{"compound": "baddeleyite (ZrO2)", "system": "Zr-site Ga paired with Zr-site La, charge -1, spin 1/2, about C1 symmetry, nucleus: Zr with 7 O at 2.03 to 2.37 Å, 2.14 Å from the atom with the most spin", "method": "DD-PBE0 on HSE06 geometries", "remark": "this charge is never the stable one; the isotropic part lacks core polarization", "axial ⁹¹Zr hyperfine coupling b (A∥ = a + 2b) [MHz]": -0.65}